DFT results

At the HSE06 hybrid DFT level, RuAg$_2$F$_6$ (space group No. 12) shows a theoretical minimum direct band gap of 2.44 eV.

At the r²SCAN+U level, LuFeTeO6 (space group P-31c) shows a theoretical minimum direct band gap of 2.86 eV and a theoretical band gap with SOC of 2.81 eV.